DFT results

substitutional fluorine impurity (F_O) in amorphous InGaZnO4 prepared by melt quenching at 3 K/ps / hybrid DFT (HSE06) (remark: a learned potential made the glass; not checked against measurements; some of the neutral vacancies are shallow in r2SCAN, and may ionise in a larger cell) / standard deviation over sites of the Fermi level, counted upwards from the conduction band minimum, at which the ion takes two electrons and parts into a neutral O vacancy and a distant ion (charge +1) 0.21 eV
O-site Cl dopant in amorphous InGaZnO (In/Ga/Zn = 1/4/1) / DFT (r2SCAN) (remark: a learned potential made the glass; not checked against measurements; the sites that gave a value needn't be typical; some of the neutral vacancies are shallow in r2SCAN, and may ionise in a larger cell) / standard deviation over sites of the Fermi level, counted upwards from the conduction band minimum, at which the ion takes two electrons and parts into a neutral O vacancy and a distant ion (charge +1) 0.22 eV
amorphous indium gallium oxide (3:1 In:Ga) with one O replaced by F / hybrid DFT (HSE06) (remark: a learned potential made the glass; not checked against measurements; the sites that gave a value needn't be typical; some of the neutral vacancies are shallow in r2SCAN, and may ionise in a larger cell) / standard deviation over sites of the Fermi level, counted upwards from the conduction band minimum, at which the ion takes two electrons and parts into a neutral O vacancy and a distant ion (charge +1) 0.20 eV
amorphous indium gallium oxide (1:2 In:Ga) with one O replaced by Cl / DD-PBE0 (remark: a learned potential made the glass; not checked against measurements) / standard deviation over sites of the Fermi level, counted upwards from the conduction band minimum, at which the ion takes two electrons and parts into a neutral O vacancy and a distant ion (charge +1) 0.38 eV